| Compound | Space group | Case | Theory | Remark | Highest Γ-point phonon frequency [cm^-1] |
|---|---|---|---|---|---|
| Hf2InN | R-3m | - | r²SCAN | doubtful: two programs disagree under PBEsol; without LO-TO splitting | 525 |
| tetragonal Pt2Si | - | - | HSE06 | without LO-TO splitting | 333 |
| Y2Ni2In | Immm | - | PBEsol | without LO-TO splitting | 212 |
| In3Ga2N4As | R3m | +2.25% uniaxial strain along [0001] | PBEsol | without LO-TO splitting | 622 |
| ordered Ba0.5Sr0.5Sn2As2 | P2/m | - | r2SCAN+rVV10 | without LO-TO splitting | 194 |
| TaMnFeSn | F-43m | - | r²SCAN | without LO-TO splitting | 292 |
| SrSn2 | P-3m1 | - | SG4 | without LO-TO splitting | 161 |
| VPt2Al | Fm-3m | - | AM05 | without LO-TO splitting | 276 |
| W2TiSi2C5 | R3m | +2% [0001] uniaxial strain | PBEsol | without LO-TO splitting | 772 |
| BeZnS2 | P-4m2 | under biaxial strain of +3% in the (001) plane | PBEsol | without LO-TO splitting | 539 |
| ordered In1.5Ga0.5S1.5Se1.5 | R3 | under biaxial strain of -2% in the (0001) plane | r²SCAN | without LO-TO splitting | 300 |
| PbZn2HgSe2Te2 | Cm | - | r²SCAN | without LO-TO splitting | 208 |